Computed values

m-O2Zr, substitutional Ti impurity at the Zr site neighboring an O vacancy defect (Ti_Zr–Vac_O), in its lowest form at each charge by HSE06 hybrid DFT (remark: not checked against measurements) → transition level above valence band (+1/0) 4.19 eV, pressure coefficient of the transition level's height above the valence band (+1/0) -4 meV/GPa, pressure coefficient of the transition level's depth below the conduction band (+1/0) 0 meV/GPa
Si adatom defect on a suspended 1T-HfS2 monolayer by r²SCAN+rVV10 (remark: such values missed their lab check) → transition level above valence band (+2/+1) 0.98 eV, transition level below conduction band (+2/+1) 0.64 eV, transition level relative to the vacuum level (+2/+1) -5.72 eV, transition level above valence band (+1/0) 1.34 eV, transition level below conduction band (+1/0) 0.29 eV, transition level relative to the vacuum level (+1/0) -5.37 eV
F on Sb's site in free-standing monolayer antimonene (buckled honeycomb) by r²SCAN+rVV10 (remark: the same atoms are lower as another defect; such values missed their lab check) → transition level above valence band (0/-1) 1.33 eV, transition level below conduction band (0/-1) 0.17 eV, transition level relative to the vacuum level (0/-1) -3.74 eV
cubic SrTiO3 (Pm-3m), Gd on Sr's site by HSE06 + a hydrogenic model with r²SCAN's band mass (remark: the host's gap is unsure; this method missed its lab check; 4f levels left out) → transition level above valence band (+1/0) 3.33 eV, transition level below conduction band (+1/0) 0.00 eV
rutile GeO2, substitutional Hg impurity at the Ge site (Hg_Ge), net spin 1 μB at charge +1 and 2 μB at charge 0 by DD-r²SCAN → transition level above valence band (+1/0) 0.92 eV, transition level below conduction band (+1/0) 4.08 eV
C (Fd-3m), S on C's site next to a vacancy of C, in its lowest form at each charge by DD-r²SCAN → transition level above valence band (-1/-2) 4.82 eV, pressure coefficient of the transition level's height above the valence band (-1/-2) 11 meV/GPa, pressure coefficient of the transition level's depth below the conduction band (-1/-2) -5 meV/GPa
Ni_W-V_Se defect pair in a free-standing 2H-WSe2 monolayer by r²SCAN+rVV10 (remark: such values missed their lab check) → transition level above valence band (-1/-2) 2.13 eV, transition level below conduction band (-1/-2) -0.42 eV, transition level relative to the vacuum level (-1/-2) -3.22 eV
ordered ZnSe0.25S0.75 (P-43m, #215), substitutional P impurity at the S site (P_S), an ordered alloy by DD-RSH-CAM (remark: not converged with the cell's size; a charge may not be stable; this method missed its lab check) → transition level above valence band (+2/+1) 0.29 eV, transition level below conduction band (+2/+1) 3.42 eV
wurtzite AlN (P63mc, #186), substitutional Ge impurity at the Al site neighboring a substitutional Zn impurity at the Al site (Ge_Al–Zn_Al), in its lowest form at each charge by r2SCAN meta-GGA (remark: not checked against measurements) → transition level above valence band (+1/0) 0.12 eV, pressure coefficient of the transition level's height above the valence band (+1/0) 1 meV/GPa, pressure coefficient of the transition level's depth below the conduction band (+1/0) 41 meV/GPa
rutile TiO2 (P42/mnm), Al on Ti's site, net spin 1 μB at charge 0 and 0 μB at charge -1 by DD-r²SCAN (remark: depends on the cell's size; the host itself traps this carrier about as well) → transition level above valence band (0/-1) 0.42 eV, transition level below conduction band (0/-1) 3.05 eV
wurtzite ZnO (P63mc), Se on O's site, net spin 1 μB at charge +1 and 0 μB at charge 0 by HISS (remark: this method missed its lab check) → transition level above valence band (+1/0) 0.69 eV, transition level below conduction band (+1/0) 2.77 eV
zircon-type O4SiZr, substitutional Pd impurity at the Si site (Pd_Si) by DD-RSH-CAM (remark: less sure for a partly filled d or f shell; the carriers may be the host's own; a charge may not be stable) → transition level above valence band (+2/+1) 0.44 eV, transition level below conduction band (+2/+1) 7.56 eV
zinc-blende Si0.5Ge0.5 (F-43m, #216), substitutional Au impurity at the Si site (Au_Si), an ordered alloy, net spin 2 μB at charge +1 and 1 μB at charge 0 by HISS (remark: the spin is unsure; this method missed its lab check) → transition level above valence band (+1/0) 0.29 eV, transition level below conduction band (+1/0) 1.06 eV
α-quartz O2Si (P3221, #154), substitutional C impurity at the O site neighboring a substitutional C impurity at the O site (C_O–C_O), in its lowest form at each charge by r2SCAN meta-GGA (remark: not checked against measurements) → transition level above valence band (0/-1) 5.00 eV
O interstitial in amorphous In-Ga-Zn-O (In:Ga:Zn = 1:3:6), at a site where it rests at charge 0 as a peroxide ion, with O bonded to Ga at 1.92 Å, Zn at 2.02 Å, and O bonded to Zn at 2.05 Å, Zn at 2.06 Å, In at 2.65 Å by r2SCAN meta-GGA (remark: a learned potential made the glass; not checked against measurements, and a related check on crystals missed; a single hole may be bound too weakly; one site in one model) → transition level above valence band (0/-1) 0.35 eV
O at an interstitial site in amorphous Ga-Zn oxide (Ga:Zn = 1:2 at. ratio), at a site where it rests at charge 0 as a peroxide ion, with O bonded to Zn at 1.97 Å, Zn at 2.04 Å, Zn at 2.20 Å, and O bonded to Zn at 2.01 Å, Ga at 2.20 Å, Zn at 2.50 Å by HSE06 hybrid DFT (remark: a learned potential made the glass; not checked against measurements, and a related check on crystals missed; one site in one model) → transition level above valence band (0/-2) 1.70 eV
rhombohedral BaO3Ti (R3m, #160), substitutional Si impurity at the O site (Si_O) by DD-RSH-CAM (remark: an unsure finite-size correction) → transition level above valence band (+6/+4) 3.12 eV, transition level below conduction band (+6/+4) 2.07 eV
diamond cubic Si (Fd-3m), Au on Si's site next to S on Si's site, in its lowest form at each charge by HSE06 hybrid DFT (remark: the spin is unsure) → transition level above valence band (+1/0) 0.53 eV, pressure coefficient of the transition level's height above the valence band (+1/0) -4 meV/GPa, pressure coefficient of the transition level's depth below the conduction band (+1/0) -14 meV/GPa
ordered Ga0.5Al0.5Sb (P-4m2, #115), substitutional Sn impurity at the Al site (Sn_Al), an ordered alloy by DD-RSH-CAM + a hydrogenic model with r²SCAN's band mass (remark: spin-orbit coupling matters here, and is left out; not converged with the cell's size; this method missed its lab check) → transition level above valence band (+1/0) 1.15 eV, transition level below conduction band (+1/0) 0.01 eV
BiSbTe3 (P2/m, #10), substitutional Cu impurity at the Sb site (Cu_Sb), an ordered alloy by HSE06 + a hydrogenic model with r²SCAN's band mass (remark: an unsure finite-size correction; spin-orbit coupling matters here, and is left out; less sure for a partly filled d or f shell; this method missed its lab check) → transition level above valence band (0/-1) 0.00 eV, transition level below conduction band (0/-1) 0.63 eV, transition level above valence band (-1/-2) 0.00 eV, transition level below conduction band (-1/-2) 0.63 eV
4H-CSi, substitutional As impurity at the Si site neighboring a N interstitial defect (As_Si–N_i), in its lowest form at each charge by DD-r²SCAN (remark: the pair may not be bound; not checked against measurements) → transition level above valence band (+2/+1) 0.21 eV, pressure coefficient of the transition level's height above the valence band (+2/+1) 3 meV/GPa, pressure coefficient of the transition level's depth below the conduction band (+2/+1) 0 meV/GPa
InAl7N8 (Cm), interstitial Cl, an ordered alloy by HSE06 hybrid DFT (remark: a lower state may be missing; not converged with the cell's size; the host's gap may be too narrow; this method missed its lab check) → transition level above valence band (+1/-1) 3.18 eV, transition level below conduction band (+1/-1) 1.36 eV
monoclinic Ga2O3, substitutional Os impurity at the Ga site (Os_Ga), on the Ga site with 6 O neighbours at a mean 2.00 Å, net spin 2 μB at charge +1 and 1 μB at charge 0 by HSE06 hybrid DFT → transition level above valence band (+1/0) 3.39 eV, transition level below conduction band (+1/0) 0.81 eV
A-type La2O3, substitutional Hf impurity at the La site neighboring the O self-interstitial (Hf_La–O_i), in its lowest form at each charge by HSE06 hybrid DFT (remark: not checked against measurements) → transition level above valence band (+1/-1) 1.90 eV, pressure coefficient of the transition level's height above the valence band (+1/-1) 13 meV/GPa, pressure coefficient of the transition level's depth below the conduction band (+1/-1) -8 meV/GPa
monoclinic HfO2, substitutional Ti impurity at the Hf site neighboring a N interstitial defect (Ti_Hf–N_i), net spin 0 μB at charge +3 and 1 μB at charge +2, in a metastable form at charge +3 by HISS (remark: this method missed its lab check) → transition level above valence band (+3/+2) 1.66 eV, transition level below conduction band (+3/+2) 4.92 eV
monolayer 1T-PtS2 (free-standing) containing CH_S by r²SCAN+rVV10 (remark: such values missed their lab check) → transition level above valence band (+1/0) -0.07 eV, transition level below conduction band (+1/0) 2.13 eV, transition level relative to the vacuum level (+1/0) -6.75 eV, transition level above valence band (0/-1) 0.91 eV, transition level below conduction band (0/-1) 1.15 eV, transition level relative to the vacuum level (0/-1) -5.77 eV
free-standing 2H-MoTe2 monolayer with Pb at the Te site by r²SCAN+rVV10+SOC (remark: such values missed their lab check) → transition level above valence band (+1/0) -0.10 eV, transition level below conduction band (+1/0) 1.14 eV, transition level relative to the vacuum level (+1/0) -5.05 eV, transition level above valence band (0/-1) 0.71 eV, transition level below conduction band (0/-1) 0.33 eV, transition level relative to the vacuum level (0/-1) -4.24 eV
zinc-blende GaSb (F-43m), Ga on Sb's site, in its lowest form at each charge by r2SCAN meta-GGA (remark: not checked against measurements) → transition level above valence band (-1/-2) 0.10 eV, pressure coefficient of the transition level's height above the valence band (-1/-2) 4 meV/GPa, pressure coefficient of the transition level's depth below the conduction band (-1/-2) 137 meV/GPa
wurtzite GaN (P63mc, #186), substitutional Mn impurity at the Ga site neighboring a substitutional Sn impurity at the Ga site (Mn_Ga–Sn_Ga), net spin 4 μB at charge +1 and 5 μB at charge 0 by HISS (remark: this method missed its lab check) → transition level above valence band (+1/0) 1.28 eV, transition level below conduction band (+1/0) 2.77 eV
beta-Si3N4 (P63/m), vacancy of Si next to interstitial H, net spin 0 μB at charge -1 and 1 μB at charge -2, in a metastable form at charge -2 by HSE06 hybrid DFT (remark: one charge is never the lowest (negative U)) → transition level above valence band (-1/-2) 2.64 eV, transition level below conduction band (-1/-2) 3.13 eV
rutile F2Mg (P42/mnm, #136), W interstitial defect (W_i) by r²SCAN with HSE06 band edges (remark: a lower state may be missing; spin-orbit coupling matters here, and is left out; less sure for a partly filled d or f shell; an unsure finite-size correction; the carriers may be the host's own; a charge may not be stable; the host's gap may be too narrow) → transition level above valence band (+5/+4) 1.31 eV, transition level below conduction band (+5/+4) 8.16 eV
ordered Ga0.25Al0.75P (P-43m, #215), substitutional Nb impurity at the Ga site (Nb_Ga), an ordered alloy by HSE06 hybrid DFT (remark: less sure for a partly filled d or f shell; a charge may not be stable) → transition level above valence band (+2/+1) 0.27 eV, transition level below conduction band (+2/+1) 2.03 eV